Simulation summary

TiO2 in the rutile structure with La on 2 of the Ti sites and 1 O site left vacant in 8 formula units, lowest-energy configuration found, (110) film under +2% biaxial strain, space group P1, ideal rutile axes with a ≤ b by LDA (remark: not checked against measurements; the rutile cell is partly reconstructed; for one orientation of the dopants; undoped rutile TiO2 comes out much too soft; includes local shifts around the defects) => average polar displacement of Ti along a 0.027 Å, polar displacement parallel to b averaged over titanium sites 0.020 Å, mean polar off-centring of titanium along the c axis 0.063 Å, P_ion (formal charges) 10.2 μC/cm²
Si substituting for Ru at the metastable form of the coincidence interface of RuAl(110) with O-terminated α-quartz SiO2(0001), most favorable segregation site, 1 solute per 1.26 nm², supercell with 10:6 surface cells, rotation angle 0°, in-plane strains in SiO2 of 1.1% and -1% by r2SCAN (remark: an idealized interface, with no sites tried inside the SiO2; the partner has distorted; the clean interface may be only metastable; may not be fully relaxed; the host has moments that may be an artifact; the interface was relaxed in a higher electronic state) => solute-to-nearest-O distance for the Si solute 1.69 Å, solute-to-nearest-Ru distance for the Si solute 2.31 Å, q_Bader of the Si solute 1.27 e, Si solute Voronoi volume 14.6 Å³
tetragonal (P42/nmc) Hf0.5Zr0.5O2 with Gd on 6.25% of the cation sites and compensating vacancies on 1.56% of the O sites, clamped to the polar phase's (111) plane at +1% biaxial strain, in its own lowest orientation, one quasi-random Hf15Zr15Gd2O63 cell by LDA (remark: the same calculation in r2SCAN+rVV10 missed its lab check; the tetragonal cell is distorted, and is tetragonal only on average) => total energy difference with respect to the Pca2_1 ferroelectric film 10.4 meV per formula unit
Sc(CH3CH(CH2)CH3)Cp2 adsorbed on Al/Sc-terminated Al3Sc(111) by RPBE//rev-vdW-DF2 (remark: the same calculation in rev-vdW-DF2 missed its lab check; a pose with a barely broken bond is lower; some starts fell apart, so it may be short-lived) => E_form (ref. Sc(s), CH4(g), H2(g)) 14.71 eV
gaseous HCN, name: hydrogen cyanide by binary-encounter-Bethe (BEB) theory on Hartree-Fock orbitals with an ωB97M-V threshold (remark: not checked against measurements) => peak position of the electron-impact ionization cross section 84 eV
a-InGaZnO4 (cooling rate 3 K/ps), O atom (bonded to 2 In and 2 Zn at 1.94 to 2.14 Å), quenched, defect-free, sample ID 4 by LAK on r2SCAN geometries (remark: such values missed their lab check; a learned potential made the glass) => NQCC C_Q for ¹⁷O -2.10 MHz
first transition state for B–O bond cleavage in B(OH)2-OB(OH)2 (B2O3 cluster model) by H3PO4 in water, 3 further explicit waters, etchant at 1 mol/L, associative path; at this point: B-O forms by B3LYP-D4/C-PCM => B–O distance to the leaving group 1.420 Å, magnitude of the imaginary vibrational frequency 195 1/cm, d(B–O) of the forming bond 1.857 Å, entering group–reaction centre–leaving group angle 102 degrees
bare (110) face of molybdenum, tetrakis(dimethylamido)molybdenum adsorbed on a full inhibitor layer of aniline (bound by aniline → C6H6N* + ½ H2; 2.6 per nm²), less one molecule per cell,, 1.54 nm² supercell by transition-state theory on optB88-vdW//r2SCAN+rVV10 (remark: not checked against measurements; its electronic state is in doubt; with estimated vibrations) => activation energy of non-dissociative desorption at 250 °C (Arrhenius) 0.98 eV, common logarithm of k_des in s⁻¹ for the molecularly adsorbed species leaving intact at 150 °C 6.9, common logarithm of k_des in s⁻¹ for the molecularly adsorbed species leaving intact at 250 °C 9.2, common logarithm of k_des in s⁻¹ for the molecularly adsorbed species leaving intact at 350 °C 10.7